Crystal	Symmetry	Functional	Result
CaLuHg6	P-6m2, #187	DFT-r2SCAN	formation energy per atom -0.37 eV per atom
Bi2Te3O8(TeO3)	P21/c	r²SCAN+rVV10	compression modulus 50 GPa